Calculations on a slab cut parallel to the (110) plane of intermetallic Sc2ZnGa (roughly 9 Å in thickness, outermost Ga sites occupied by Al) with PBEsol yield a mean distance to the nearest neighbour of 2.841 Å, a height between the outermost atoms of 7.249 Å and a distance from a replaced site to the nearest atom of the rest of the film of 2.879 Å. Calculations on the (1 0 0) facet of intermetallic Co2Cu5 (space group Immm, no. 71) (slab thickness = 6.1 Å) with r²SCAN yield a mean distance to the nearest neighbour of 2.434 Å, a distance between the film's outermost nuclei of 4.898 Å and a shortest distance between two atoms of 2.334 Å. Calculations on the (10-11) facet of ScInO (scandium indium oxide) (space group R-3m, no. 166) (slab thickness = 11.8 Å) with r²SCAN yield a mean distance to the nearest neighbour of 2.307 Å, a distance between the film's outermost nuclei of 10.35 Å and a shortest distance between two atoms of 2.019 Å. Calculations on the (110) surface of Rb2NaRuF6 (space group Fm-3m) (12.0 Å film) with r²SCAN yield a mean distance to the nearest neighbour of 2.192 Å, a distance between the film's outermost nuclei of 11.55 Å and a shortest distance between two atoms of 1.938 Å. Calculations on the (1 1 0) facet of LuFeNO (space group P4/mmm, no. 123) (slab thickness = 9.2 Å) with PBEsol yield a mean distance to the nearest neighbour of 2.147 Å, a distance between the film's outermost nuclei of 7.060 Å and a shortest distance between two atoms of 2.139 Å. With PBEsol, we obtain for a slab cut parallel to the (11-20) plane of TaNi2P2 (tantalum nickel phosphide) (~15 Å thick, indexed on the ordered crystal's axes, outermost Ni replaced by Pt) a mean distance to the nearest neighbour of 2.253 Å, a height between the outermost atoms of 13.25 Å and a distance from a replaced site to the nearest atom of the rest of the film of 2.299 Å. Calculations on the (1 0 0) facet of Rb2NiCl5 (rubidium nickel chloride) (space group I4mm, no. 107) (slab thickness = 10.5 Å) with HSE06 yield a mean distance to the nearest neighbour of 2.518 Å, a distance between the film's outermost nuclei of 10.11 Å and a shortest distance between two atoms of 2.196 Å. Calculations on the (11-20) facet of intermetallic Au3Ag3In2 (space group P3m1, no. 156) (slab thickness = 4.4 Å) with PBEsol yield a mean distance to the nearest neighbour of 2.775 Å, a distance between the film's outermost nuclei of 3.457 Å and a shortest distance between two atoms of 2.702 Å. With HSE06, we obtain for the (10-11) facet of UBi2O6 (uranium bismuth oxide) (space group P-3m1, no. 164) (slab thickness = 9.5 Å) a mean distance to the nearest neighbour of 2.064 Å, a distance between the film's outermost nuclei of 7.950 Å and a shortest distance between two atoms of 1.812 Å. With HSE06, we obtain for the (0 0 1) facet of BiAsS3 (space group Pnma, no. 62) (slab thickness = 13.0 Å) a mean distance to the nearest neighbour of 2.415 Å, a distance between the film's outermost nuclei of 11.92 Å and a shortest distance between two atoms of 2.285 Å. With r²SCAN, we obtain for the (100) surface of Y4CS3 (space group I4/mmm) (10.8 Å film) a mean distance to the nearest neighbour of 2.547 Å, a distance between the film's outermost nuclei of 8.507 Å and a shortest distance between two atoms of 2.346 Å. Calculations on the (0 1 0) facet of Cu2SnS3 (copper tin sulfide) (space group Imm2, no. 44) (slab thickness = 22.8 Å) with r²SCAN yield a mean distance to the nearest neighbour of 2.296 Å, a distance between the film's outermost nuclei of 21.40 Å and a shortest distance between two atoms of 2.226 Å. With HSE06, we obtain for the (11-20) facet of ordered Ga0.4Al0.6P0.2As0.8 (space group R3m, no. 160) (slab thickness = 6.0 Å) a mean distance to the nearest neighbour of 2.411 Å, a distance between the film's outermost nuclei of 4.487 Å and a shortest distance between two atoms of 2.320 Å. With HSE06+D3, we obtain for a sheet of Bi2Se2Te (space group R3m) (3 layers) a mean distance to the nearest neighbour of 2.961 Å, a height between the outermost atoms of 27.12 Å and a mean spacing of the layers of 10.03 Å. Calculations on a slab cut parallel to the (101) plane of Zr2Ge (zirconium germanide) (roughly 10 Å in thickness, outermost Ge sites occupied by Fe) with PBEsol yield a mean distance to the nearest neighbour of 2.638 Å, a height between the outermost atoms of 8.807 Å and a distance from a replaced site to the nearest atom of the rest of the film of 2.502 Å. With r²SCAN, we obtain for the (10-10) facet of intermetallic Zr2RuGa3 (space group P6_3/mmc, no. 194) (slab thickness = 9.0 Å) a mean distance to the nearest neighbour of 2.710 Å, a distance between the film's outermost nuclei of 7.862 Å and a shortest distance between two atoms of 2.529 Å. With r²SCAN, we obtain for the (1 1 0) facet of intermetallic La2AgCu (space group Pmc2_1, no. 26) (slab thickness = 7.3 Å) a mean distance to the nearest neighbour of 2.865 Å, a distance between the film's outermost nuclei of 6.515 Å and a shortest distance between two atoms of 2.700 Å. Calculations on the (1 0 0) facet of MoAlSb (molybdenum aluminum antimonide) (space group I4mm, no. 107) (slab thickness = 3.4 Å) with r²SCAN yield a mean distance to the nearest neighbour of 2.716 Å, a distance between the film's outermost nuclei of 2.248 Å and a shortest distance between two atoms of 2.708 Å. With r²SCAN, we obtain for an isolated sheet of AlSe (aluminum selenide) a mean distance to the nearest neighbour of 2.452 Å, a height between the outermost atoms of 5.447 Å, a lattice constant a of 3.767 Å, a lattice constant b of 22.18 Å and a mean distance from Se to its 3 nearest neighbours of 2.457 Å. With HSE06, we obtain for the (11-20) surface of BeZn4S3Te2 (space group R3m) (5.9 Å film) a mean distance to the nearest neighbour of 2.318 Å, a distance between the film's outermost nuclei of 4.860 Å and a shortest distance between two atoms of 2.048 Å. Calculations on the (0 0 1) facet of intermetallic Au8Sn (space group I4/mmm, no. 139) (slab thickness = 4.1 Å) with r²SCAN yield a mean distance to the nearest neighbour of 2.824 Å, a distance between the film's outermost nuclei of 2.507 Å and a shortest distance between two atoms of 2.803 Å. Calculations on the (100) surface of ScZrTi2P2 (space group I4mm) (5.5 Å film) with r²SCAN yield a mean distance to the nearest neighbour of 2.605 Å, a distance between the film's outermost nuclei of 4.037 Å and a shortest distance between two atoms of 2.560 Å. With r²SCAN, we obtain for the (11-20) facet of InNiO3 (indium nickel oxide) (space group R3c, no. 161) (slab thickness = 10.4 Å) a mean distance to the nearest neighbour of 1.931 Å, a distance between the film's outermost nuclei of 9.456 Å and a shortest distance between two atoms of 1.852 Å. Calculations on the (1 1 0) facet of intermetallic Sc2HfGa (space group P4/mmm, no. 123) (slab thickness = 4.5 Å) with r²SCAN yield a mean distance to the nearest neighbour of 2.863 Å, a distance between the film's outermost nuclei of 2.315 Å and a shortest distance between two atoms of 2.856 Å.